Simulation summary

crystal & case & theory & remark & initial-state contribution to the O 1s binding energy shift from the average over O atoms in the defect-free film [eV] & initial-state contribution to the O 1s binding energy shift, referenced to the same atom with no defect present [eV] \\
\hline
amorphous phase of In-Ga-Zn-O with 1:4:1 cation stoichiometry & O atom (bonded to 1 In and 2 Ga; 3.76 Å from the defect) at interstitial H (charge +1; as a hydroxyl; nearest metals Ga at 2.4 Å, Ga at 2.4 Å, Ga at 2.8 Å, Zn at 2.9 Å and Ga at 3.0 Å) & r²SCAN & not checked against measurements; a learned potential made the glass; without the cell's charged background, about 0.2 eV higher per unit of positive charge; with the core hole its sign may differ & -0.44 & 0.03 \\